With r²SCAN with HSE06's shift, we obtain for amorphous Si0.58Al0.32P0.1O1.89 (remark: a learned potential made the glass) a calculated Tauc gap energy ET of 6.81 eV and a refractive index at 633 nm of 1.515.
With r²SCAN+D3, we obtain for amorphous Ge0.33S0.67 (remark: a learned potential made the glass) a ΔE_form of -0.266 eV atom⁻¹.
Calculations on amorphous Ge0.22As0.13Se0.55S0.1 with r²SCAN with HSE06's shift (remark: a learned potential made the glass) yield a refractive index at 1550 nm of 2.488.
Calculations on amorphous Al0.53Si0.35Zn0.12O1.615 with r²SCAN with HSE06's shift (remark: a learned potential made the glass) yield a calculated Tauc gap energy ET of 5.20 eV and a refractive index at 633 nm of 1.626.
Calculations on amorphous Ge0.36Te0.64 with r²SCAN with HSE06's shift (remark: a learned potential made the glass) yield a refractive index at 1550 nm of 4.571.
Calculations on amorphous AlLaHfOxNy (Al:La:Hf = 37:37:26, O:N = 84:16) with r²SCAN+rVV10 (remark: a learned potential made the glass) yield a density (d) of 6.187 g/cm3, an elastic modulus (E) of 108 GPa, a mean cation coordination number of 5.54, an average nearest-neighbor bond length of 2.199 Å and a per-atom formation energy of -3.21 eV atom⁻¹.
With r²SCAN+rVV10, we obtain for amorphous Zr0.59Al0.34Ta0.07O1.865 (remark: a learned potential made the glass) a density (d) of 5.041 g/cm3, an elastic modulus (E) of 139 GPa, a mean cation coordination number of 5.84, an average nearest-neighbor bond length of 2.034 Å and a per-atom formation energy of -3.47 eV atom⁻¹.
Calculations on amorphous Sc40Al34Hf26 oxide with DFT (r2SCAN) (remark: a learned potential made the glass) yield a static relative permittivity εr of 15.6.
With DFT (r2SCAN), we obtain for amorphous Al0.5Mg0.36Si0.14O1.39 (remark: a learned potential made the glass) a ΔE_form of -3.014 eV atom⁻¹.
Calculations on amorphous Al0.49Si0.26Ti0.13Hf0.12O1.755 with DFT (r2SCAN) (remark: a learned potential made the glass) yield a static relative permittivity εr of 9.16.
With DFT (r2SCAN), we obtain for amorphous Ge0.32Si0.17Se0.3S0.21 (remark: a learned potential made the glass) a static relative permittivity εr of 12.2.
With r²SCAN+rVV10, we obtain for amorphous Ge0.21As0.21Se0.3S0.28 (remark: a learned potential made the glass) a density (d) of 3.743 g/cm3, an elastic modulus (E) of 18.2 GPa, an average CN of 2.63, an average nearest-neighbor bond length of 2.344 Å and a per-atom formation energy of -0.165 eV atom⁻¹.
Calculations on amorphous Ga0.13As0.39Sb0.17S0.31 with r²SCAN with HSE06's shift (remark: a learned potential made the glass) yield a refractive index at 1550 nm of 3.909.
Calculations on amorphous Al0.36Ba0.25Zn0.25Si0.14O1.32 with DFT (r2SCAN) (remark: a learned potential made the glass) yield a static relative permittivity εr of 9.70.
Calculations on amorphous Ge0.25Sb0.14Te0.06Se0.55 with r²SCAN with HSE06's shift (remark: a learned potential made the glass) yield a refractive index at 1550 nm of 3.259.
Calculations on amorphous In0.4Ga0.38Zn0.22O1.39 with DFT (r2SCAN) (remark: a learned potential made the glass) yield a static relative permittivity εr of 13.6.